Simulation summary

## C20H16N2O8 (space group P-1)
r2SCAN+rVV10 results
G: 6.3 GPa
Young modulus: 16.4 GPa
Poisson's ratio: 0.31
density: 1.59 g/cm^3
bulk modulus (K): 13.9 GPa
universal elastic anisotropy index: 3.8

## Rh-Zn compound Rh3Zn8 (space group C2/m)
DFT-r2SCAN results
G: 44.3 GPa
Young modulus: 121 GPa
Poisson's ratio: 0.37
density: 9.29 g/cm^3
bulk modulus (K): 150 GPa
universal elastic anisotropy index: 3.5

## C5H3NOS (space group P21/c)
r2SCAN+rVV10 results
G: 5.8 GPa
Young modulus: 15.2 GPa
Poisson's ratio: 0.30
density: 1.56 g/cm^3
bulk modulus (K): 11.0 GPa
universal elastic anisotropy index: 5.9

## LaRh6Sn4 (space group P-6m2)
DFT-r2SCAN results
G: 53.0 GPa
Young modulus: 143 GPa
Poisson's ratio: 0.35
density: 10.1 g/cm^3
bulk modulus (K): 157 GPa
universal elastic anisotropy index: 0.19